DFT results

L11 CuNi by PW91 => mean Fermi velocity 3.555 10⁵ m/s, largest spin moment on one atom 0.000 μB